Calculated properties

At the DD-PBE0 level, N occupying the oxygen site in a-InGaZnO4 (at an O site originally bonded to Ga at 1.89 Å, Zn at 2.02 Å, In at 2.18 Å, Fermi level at the conduction band minimum, against ½N2 and ½O2) (remark: a learned potential made the glass; not checked against measurements, and a related check on crystals missed; one site in one model) shows a formation energy at charge +1 of 6.28 eV and a formation energy at charge -1 of 3.24 eV.
According to HSE06 (partly with r²SCAN force constants) + T-matrix and Boltzmann transport, Fe in an interstitial position in 4H-SiC (4H polytype, neutral, 2 unpaired electrons, 1e20 defects/cm³, averaged over directions) (remark: the same calculation in r2SCAN missed its lab check; leaves out scattering by the defect's spin or reorientation; from a small supercell, whose images affect the defect strongly) has a drop in κ_lat at T = 300 K of 68 % and an increase in inverse thermal conductivity at 300 K of 4.5 m K/kW.
According to rev-vdW-DF2, the MoBr2 + H → MoBr + HBr reaction with all species adsorbed on Mo(321) (remark: this method puts whole depositions too far uphill) has a ΔE of reaction with adsorbates at infinite separation of 2.45 eV.
At the scalar-relativistic r²SCAN level, an isolated system of one neutral bromine atom and one neutral bismuth atom (lowest electronic state found, classical scattering by the repulsive part of the potential, Bi striking Br at rest, by laboratory energy) (remark: not checked against measurements) shows a nuclear stopping cross section at 362 eV of 798 eV Å², a nuclear stopping cross section at 1085 eV of 1520 eV Å², a nuclear stopping cross section at 3615 eV of 2860 eV Å² and a nuclear stopping cross section at 10846 eV of 4670 eV Å².
According to collision theory for hard spheres 5 Å across, the gas-phase reaction Ru(C6H6)(chd) + Si(O)(OSiH3)3 → Ru(cyclo[CH2CHCHCHCHCH])(C6H6) + Si(OH)(OSiH3)3 (second reactant: a molecular model of a non-bridging oxygen, which is an Si-O radical; surface modeled: silica; chd: 1,3-cyclohexadiene) (remark: not checked against measurements; no saddle was found, and the real rate may be far lower) has an upper bound on log10(k∞/cm³ molecule⁻¹ s⁻¹) at 100 °C of -9.7, an upper bound on log10(k∞/cm³ molecule⁻¹ s⁻¹) at 200 °C of -9.6, an upper bound on log10(k∞/cm³ molecule⁻¹ s⁻¹) at 300 °C of -9.6 and an upper bound on log10(k∞/cm³ molecule⁻¹ s⁻¹) at 400 °C of -9.5.
At the optB88-vdW level, H2 on clean C54-TiSi2(001) (coverage 0.64 per nm², intact) (remark: the thin slab distorts; the surface is metastable, as it has a lower form) shows a shortest H-Ti bond length between adsorbate and surface of 2.06 Å.
According to RPBE//PBE0-D3(BJ), the gas-phase reaction CH3NC(CH3)NCH2 → CH3C(N)NCH2 + CH3 (remark: not checked against measurements) has an enthalpy change for the reaction at 298 K of 278.2 kJ mol⁻¹.
At the CCSD(T)//ωB97X-D3(BJ) level, ion-pair production in the gas phase (e + CBr2I → CBr2⁺ + I⁻ + e) (remark: not checked against measurements) shows a thermodynamic threshold energy at 0 K of 7.54 eV.
At the DFT (r2SCAN) level, an added aluminum atom in densified amorphous SiO2 (charge +1, mean over cells) (remark: the glass is a bond-switching model) shows a Bader charge of Al in the initial state of the migration of 2.50 e, a net spin moment at the start of migration of 0 μ_B, a minimum Al–neighbour separation at the beginning of the migration path of 1.70 Å and an E_strain of the glass (initial state of migration) of 8.78 eV.
According to DFT (r2SCAN), the Si adatom on Rh-terminated Pnma Rh2Si(100) (ideal cut, lowest-energy termination) (remark: not checked against measurements) has an effective formation energy with chemical potentials set by the stoichiometric bulk crystal at 300 °C of 1.44 eV.
At the r²SCAN+rVV10 level, the reaction H2O(g) + CH3* → OH* + CH4(g) (exchange with a surface group; the molecule's H atom bonds to the surface group's C atom, and the rest of the molecule stays on the surface) at a surface Ga atom on otherwise clean GaN(11-20) (a neighbouring N bears H, 1.14 nm² cell) (remark: the saddle covers only part of the step) shows a saddle-point distance R(H···C) of the bond formed in the reaction of 1.32 Å, a TS bond length of the scissile O-H bond of 1.39 Å, a TS bond length of the scissile Ga-C bond of 2.14 Å and a lower limit for the imaginary reaction-coordinate frequency of the activated complex of 1053 cm^-1.
According to transition-state theory on r²SCAN+rVV10, the reaction SiH3CH3(g) → SiH2CH3* + H* (dissociative adsorption) at the two atoms of one dimer (bare Si and bare Si) on otherwise Cl-passivated Si(001)-2×1 surface (2.36 nm² cell) (remark: this method missed its lab check on barriers) has a lg(r/s⁻¹) per free surface site, gas → TS, 1 Torr, 400 °C of 4.8, a lg(r/s⁻¹) per free surface site, gas → TS, 1 Torr, 600 °C of 4.1, a lg(r/s⁻¹) per free surface site, gas → TS, 1 Torr, 800 °C of 3.8, a lg(r/s⁻¹) per free surface site, gas → TS, 1 Torr, 1000 °C of 3.5, a lg(k/s⁻¹), adsorbed state → TS, at 400 °C of 10.5 and a lg(k/s⁻¹), adsorbed state → TS, at 600 °C of 11.0.
According to r²SCAN+rVV10 with PBEsol's Born charges and ε∞, rutile TiO2 with 3 Ga for Ti and 3 Ta for Ti in 8 formula units (one quasi-random cell, stress-free, space group Imm2, the ideal rutile cell's axes a ≤ b, single domain at 0 K and fixed strain) (remark: this method missed its lab check; undoped rutile TiO2 comes out much too soft) has an isotropic average of the static dielectric tensor of 46.4, a static dielectric constant along a of 54.0, a static permittivity in the b direction of 54.0 and a static εr along c of 31.3.
At the transition-state theory on r²SCAN+rVV10 level, H2O adsorbed on a full inhibitor layer of acetic acid (bound by AcOH → C2H3O2* + ½ H2; 5.6 per nm²) on clean (100) surface of TiN (1.78 nm² cell) (remark: this method missed its lab check on layers' densities and losses) shows an Arrhenius activation energy of molecular desorption at 250 °C of 0.63 eV, a log10 of the attempt frequency for molecular desorption in s⁻¹ at 250 °C of 15.7, a log10 of the molecular desorption rate constant in s⁻¹ at 150 °C of 8.2, a log10 of the molecular desorption rate constant in s⁻¹ at 250 °C of 9.7, a log10 of the molecular desorption rate constant in s⁻¹ at 350 °C of 10.6 and a log10 of the molecular desorption rate constant in s⁻¹ at 450 °C of 11.3.
According to a collision-limit estimate on CCSD(T)//PBE0-D3(BJ), the gas-phase reaction MoCl4(NH2) → MoCl3(NH2) + Cl (remark: not checked against measurements) has a log10 of an upper bound on the high-pressure rate constant in s⁻¹ at 200 °C of -8.5, a log10 of an upper bound on the high-pressure rate constant in s⁻¹ at 300 °C of -4.0 and a log10 of an upper bound on the high-pressure rate constant in s⁻¹ at 400 °C of -0.7.
At the r²SCAN on r²SCAN+rVV10 geometries level, a C atom (bonded to 3 H and N; one of 6 alike) of intact adsorbed SiH(NMe2)3 on (2×2)-O/Ru(0001) (0.25 ML, hcp hollow) (coverage 0.99 per nm²) (remark: at best metastable, as a reacted form is lower) shows a ground-state q_Bader(C) of 0.38 e and a range of initial-state C 1s core-level shifts among like atoms (max − min) of 0.30 eV.
According to ωB97M-V//ωB97X-D3(BJ), dissociative ionization of gaseous PbCl by electron impact to give Pb + Cl⁺ + 2 e⁻ (remark: not checked against measurements; an atom's spin-orbit lowering may be too small) has a thermodynamic threshold energy at 0 K of 16.28 eV.
According to DFT-LDA, polar orthorhombic (Pca21) HfO2 with Sn on 6.25% of the cation sites (stress-free, one quasi-random Hf30Sn2O64 cell, single domain, axis 1 the long one and 3 along the polarization as counted from fluorite) (remark: not checked against measurements) has a piezo coefficient d33 of -2.7 pm/V, a piezo coefficient d31 of -2.3 pm/V, a piezo coefficient d32 of -1.6 pm/V, a piezo coefficient d15 of -2.1 pm/V, a piezo coefficient d24 of 6.7 pm/V and a thin-film piezoelectric coefficient d33,f along c, substrate-clamped of -3.99 pm/V.
At the transition-state theory on optB88-vdW//r²SCAN+rVV10 level, tetrakis(dimethylamido)hafnium adsorbed on a full inhibitor layer of bis(dimethylamino)dimethylsilane (bound by SiMe2(NMe2)2 + H* → SiC4H12N* + C2H7N; 1.7 per nm²), less one molecule per cell, on amorphous HfO2 with 6.7 OH per nm² (1.19 nm² cell) (remark: not checked against measurements; one patch of a glass that a learned potential made; with estimated vibrations) shows an Arrhenius activation energy of molecular desorption at 250 °C of 1.59 eV, a log10 of the molecular desorption rate constant in s⁻¹ at 150 °C of 0.1, a log10 of the molecular desorption rate constant in s⁻¹ at 250 °C of 3.7 and a log10 of the molecular desorption rate constant in s⁻¹ at 350 °C of 6.2.
At the RPBE//rev-vdW-DF2 level, the reaction MoHCp2* → MoCp2* + H* on Mo/Si-terminated tetragonal MoSi2(110) (remark: this method puts whole depositions too far uphill) shows a ΔE of reaction with adsorbates at infinite separation of -0.04 eV.
According to DD-r²SCAN, O-site C in hexagonal La2O3 [P-3m1, trigonal] (in its lowest form at each charge) (remark: not checked against measurements) has a V_rel (q = 0) of 8.1 Å^3.
At the optB88-vdW//r²SCAN+rVV10 level, the reaction triazole → C2H2N3* + H* (by N-H scission, opening one of the surface's Si-O bonds; triazole = 1,2,4-triazole) on OH-terminated amorphous SiO2 (4.1 OH nm⁻²) (1.45 nm² cell) (remark: not checked against measurements; one patch of a glass that a learned potential made; the slab has a lower form) shows a ΔE_rxn (separated reactants → adsorbed products) of -0.13 eV.
At the r²SCAN+rVV10 level, the reaction Mo(C6H6)2 → Mo(C6H6)* + C6H6 on OH-terminated amorphous Ta2O5 (4.7 OH nm⁻²) (1.27 nm² cell) (remark: this method missed its lab check on barriers; a lower path may exist; a structure isn't fully relaxed; one patch of a glass that a learned potential made; the products lie above the transition state; the slab has a lower form) shows a barrier height measured from the adsorbed state of 1.83 eV and a transition-state energy relative to the separated reactants of 0.63 eV.
According to rev-vdW-DF2, SiFCH3(ads) → CH3(ads) + SiF(ads) on CoSi2(111) with Si termination has a dTS(C-Si), breaking bond of 2.28 Å, a magnitude of the TS imaginary frequency with the slab atoms held fixed of 244 cm^-1, a total net Bader charge of the adsorbed species in the TS geometry of -0.18 e and a ZPE(TS) − ZPE(reactant state) of -0.05 eV.
According to hybrid DFT (HSE06), B4 Zn0.67Mg0.33O with 2.08 uncompensated O vacancies per 100 O sites (stress-free, one quasi-random Zn32Mg16O47 cell) (remark: not checked against measurements) has an open-circuit longitudinal sound velocity along the c axis of 6.68 km s⁻¹.
At the r²SCAN+rVV10 level, the AbC/AcB structure of antiparallel (AP) bilayer HfS2 (under a vertical pressure of 2 GPa, sites lettered from the bottom, anions in capitals) (remark: not checked against measurements) shows a VB edge position at Γ relative to E_vac on the upper side of -6.674 eV, a share of the VBM partial charge density in layer 1 from the bottom of 62 %, a share of the VBM partial charge density in layer 2 from the bottom of 38 %, a conduction band minimum at M relative to the top vacuum level of -5.113 eV, a contribution of layer 1 from the bottom to the conduction band minimum of 32 % and a contribution of layer 2 from the bottom to the conduction band minimum of 68 %.
At the LAK on r²SCAN geometries level, an In atom (bonded to 6 O; 3.82 Å from the defect) at an O vacancy (charge +2; the missing O was bonded to 1 In and 4 Zn; nearest metals Zn at 2.0 Å, Zn at 2.0 Å, In at 2.3 Å, Zn at 2.8 Å and Zn at 2.9 Å) in amorphous In-Zn-O with In:Zn = 1:3 (remark: such values missed their lab check, which had only other elements; a learned potential made the glass; the sign means little, as η is near 1) shows a ¹¹⁵In quadrupolar coupling constant C_Q of 200 MHz.
According to harmonic transition-state theory on r²SCAN+rVV10//rev-vdW-DF2, the bond scission of adsorbed CH3CHCHC that gives CH2CHCHC* and H* on nickel (111) (remark: the same calculation in rev-vdW-DF2 missed its lab check on barriers) has a log10 of the forward rate constant in s⁻¹ at 200 °C of 9.9, a log10 of the forward rate constant in s⁻¹ at 300 °C of 10.3, a log10 of the forward rate constant in s⁻¹ at 400 °C of 10.6 and a common logarithm of the rate constant of the back reaction in s⁻¹ per site, at 300 °C and unit coverages of 5.7.
According to RPBE ΔSCF on r²SCAN+rVV10 geometries, a surface Cu atom (bonded to 9 Cu, and to N of the adsorbate; 0.1 Å above the adsorbate-free surface's top heavy atom; one of 2 alike) beside intact adsorbed ethylenediamine on clean Cu(111) surface (coverage 1.14 per nm²) (remark: its lab check passed, but had no case like this) has an EB(Cu 2p3/2) (EF = 0, calibrated to one experimental line) of 932.54 eV and a Cu 2p3/2 BE shift from the substrate signal of -0.27 eV.
At the binary-encounter-Bethe (BEB) theory on Hartree-Fock orbitals with an ωB97M-V threshold level, gaseous MoO(acac)2 (name: bis(acetylacetonato)oxomolybdenum) (remark: not checked against measurements; its ionization threshold is unsure; Hartree-Fock's electronic state may differ from DFT's) shows a total electron-impact ionization cross section Q_ion(8 eV) of 0.483 Å², a total electron-impact ionization cross section Q_ion(10 eV) of 1.11 Å², a total electron-impact ionization cross section Q_ion(12 eV) of 2.08 Å², a total electron-impact ionization cross section Q_ion(15 eV) of 4.18 Å², a total electron-impact ionization cross section Q_ion(20 eV) of 10.4 Å² and a total electron-impact ionization cross section Q_ion(30 eV) of 20.7 Å².
At the LDA on r²SCAN+rVV10 geometries level, a freestanding (001)-oriented Hf0.5Zr0.5O2 thin film 6 cation layers thick, cut from the ferroelectric orthorhombic Pca2_1 phase (polar axis c, Hf and Zr in alternate planes, 1×2 cell, with 2 × (OH⁻ added on the positive face and H⁺ added on the negative face), doped with 2 N for O and 1 O vacancy per 53 Å² cell, dopants in the outermost cation layer at the polarization's negative face) (remark: not checked against measurements; includes a lasting rearrangement of the host) shows a dissolution energy of N from NH3 with formation of H2O of 1.967 eV per N.
At the r²SCAN-D4//ωB97X-D3(BJ) level, the gas-phase dissociative ionization e⁻ + FeH(CO) → FeH⁺ + CO + 2 e⁻ (remark: not checked against measurements) shows a thermodynamic threshold energy at 0 K of 9.65 eV.